{"formula": "the aqueous conversion of [Pb(SO4)(OH)(H2O)]⁻ (distorted trigonal pyramidal, singlet, ligand bound by 1 sulfuryl O) to [Pb(SO4)(OH)]⁻ (trigonal pyramidal, singlet, ligand bound by 2 sulfuryl O)", "case": "balanced by liquid water; ligand, in any protonation state: sulfate", "xc": "LC-ωPBE-D3(BJ)/SMD//B3LYP-D4 with no outer waters", "remark": "not checked against measurements", "standard Gibbs energy change (ΔG°, 25 °C) [kJ/mol]": -6.7}
{"formula": "aqueous conversion of [Cu(C5H10NO2S)(H2O)3]⁺ (octahedral, doublet, ligand bound by 1 amine N, 1 carboxyl O and 1 thioether S) to [Cu(C5H10NO2S)(H2O)2]⁺ (square pyramidal, doublet, ligand bound by 1 amine N, 1 carboxyl O and 1 thioether S)", "case": "balanced by liquid water; ligand, in any protonation state: L-methioninate", "xc": "ωB97M-V/SMD//B3LYP-D4 with no outer waters", "remark": "not checked against measurements", "standard Gibbs energy change (ΔG°, 25 °C) [kJ/mol]": -0.2}
{"formula": "the aqueous conversion of [Ni(NH3)2(H2O)4]³⁺ (octahedral, doublet) to [Ni(NH3)2(H2O)4]³⁺ (octahedral, quartet)", "xc": "PBE0-D3(BJ)/SMD//B3LYP-D4 with no outer waters", "remark": "not checked against measurements", "standard Gibbs energy change (ΔG°, 25 °C) [kJ/mol]": 73.5}
{"formula": "aqueous conversion of [La(C3H3O4)(H2O)8]²⁺ (tricapped trigonal prismatic, singlet, ligand bound by 1 carboxyl O, protonated at carboxyl O) to [La(C3H3O4)(H2O)7]²⁺ (capped square antiprismatic, singlet, ligand bound by 2 carboxyl O, protonated at carboxyl O)", "case": "balanced by liquid water; ligand, in any protonation state: malonate", "xc": "LC-ωPBE-D3(BJ)/SMD//B3LYP-D4 with no outer waters", "remark": "not checked against measurements", "standard Gibbs energy change (ΔG°, 25 °C) [kJ/mol]": -11.8}
{"formula": "aqueous conversion of [Fe(C6H9N3O2)(OH)(H2O)3]²⁺ (octahedral, sextet, ligand bound by 1 carboxyl O and 1 ring N, protonated at amine N and ring N) to [Fe(C6H8N3O2)(H2O)3]²⁺ (octahedral, sextet, ligand bound by 1 amine N, 1 carboxyl O and 1 ring N, protonated at ring N)", "case": "balanced by liquid water; ligand, in any protonation state: L-histidinate", "xc": "PBE0-D3(BJ)/SMD//B3LYP-D4 with no outer waters", "remark": "not checked against measurements", "standard Gibbs energy change (ΔG°, 25 °C) [kJ/mol]": -2.7}
{"formula": "aqueous conversion of [RuO2(H2PO4)(OH)(H2O)] (trigonal bipyramidal, singlet, ligand bound by 1 phosphoryl O, protonated at phosphoryl O ×2) to [RuO2(H2PO4)(OH)(H2O)] (trigonal bipyramidal, triplet, ligand bound by 1 phosphoryl O, protonated at phosphoryl O ×2)", "case": "ligand, in any protonation state: phosphate", "xc": "LC-ωPBE-D3(BJ)/SMD//B3LYP-D4 with no outer waters", "remark": "not checked against measurements; a closed shell was kept, though an open one is lower", "standard Gibbs energy change (ΔG°, 25 °C) [kJ/mol]": -16.3}
{"formula": "aqueous conversion of [Ge(C4H3O5)(OH)3]²⁻ (trigonal bipyramidal, singlet, ligand bound by 1 alcohol O and 1 carboxyl O) to [Ge(C4H3O5)(OH)3(H2O)]²⁻ (octahedral, singlet, ligand bound by 1 alcohol O and 1 carboxyl O)", "case": "balanced by liquid water; ligand, in any protonation state: L-malate", "xc": "ωB97M-V/SMD//B3LYP-D4 with no outer waters", "remark": "not checked against measurements", "standard Gibbs energy change (ΔG°, 25 °C) [kJ/mol]": 22.6}
{"formula": "aqueous conversion of [Hf(HPO4)(OH)(H2O)4]⁺ (pentagonal bipyramidal, singlet, ligand bound by 2 phosphoryl O, protonated at phosphoryl O) to [Hf(HPO4)(OH)(H2O)5]⁺ (dodecahedral, singlet, ligand bound by 2 phosphoryl O, protonated at phosphoryl O)", "case": "balanced by liquid water; ligand, in any protonation state: phosphate", "xc": "LC-ωPBE-D3(BJ)/SMD//B3LYP-D4 with no outer waters", "remark": "not checked against measurements", "standard Gibbs energy change (ΔG°, 25 °C) [kJ/mol]": 21.3}
{"formula": "aqueous conversion of [WOCl(OH)3(H2O)]⁻ (distorted octahedral, doublet) to [WOCl(OH)3]⁻ (trigonal bipyramidal, doublet)", "case": "water gained or lost referenced to the liquid", "xc": "r²SCAN-D4/SMD//B3LYP-D4 with no outer waters", "remark": "not checked against measurements", "standard Gibbs energy change (ΔG°, 25 °C) [kJ/mol]": -9.6}
{"formula": "aqueous conversion of [WO2(C3H3O4)2(OH)]⁻ (octahedral, singlet, ligand bound by 3 carboxyl O, protonated at carboxyl O ×2) to [WO(C3H2O4)(C3H3O4)(OH)2]⁻ (octahedral, singlet, ligand bound by 3 carboxyl O, protonated at carboxyl O)", "case": "balanced by liquid water; ligand, in any protonation state: malonate", "xc": "ωB97M-V/SMD//B3LYP-D4 with 12 explicit outer waters and a learned potential's vibrations", "remark": "not checked against measurements; unsure by about 10 kJ/mol", "standard Gibbs energy change (ΔG°, 25 °C) [kJ/mol]": 2.0}
{"formula": "aqueous conversion of [MoO(C2H6O7P2)(OH)(H2O)2] (distorted octahedral, doublet, ligand bound by 2 phosphoryl O, protonated at alcohol O and phosphoryl O ×2) to [MoO(C2H6O7P2)(OH)(H2O)] (trigonal bipyramidal, doublet, ligand bound by 2 phosphoryl O, protonated at alcohol O and phosphoryl O ×2)", "case": "balanced by liquid water; ligand, in any protonation state: 1-hydroxyethane-1,1-diphosphonate", "xc": "LC-ωPBE-D3(BJ)/SMD//B3LYP-D4 with no outer waters", "remark": "not checked against measurements", "standard Gibbs energy change (ΔG°, 25 °C) [kJ/mol]": -18.1}
{"formula": "aqueous conversion of [Pb(C3H4N2)2(H2O)4]²⁺ (distorted pentagonal pyramidal, singlet, ligand bound by 2 ring N, protonated at ring N ×2) to [Pb(C3H4N2)2(H2O)2]²⁺ (seesaw, singlet, ligand bound by 2 ring N, protonated at ring N ×2)", "case": "balanced by liquid water; ligand, in any protonation state: pyrazole", "xc": "ωB97M-V/SMD//B3LYP-D4 with no outer waters", "remark": "not checked against measurements", "standard Gibbs energy change (ΔG°, 25 °C) [kJ/mol]": -10.7}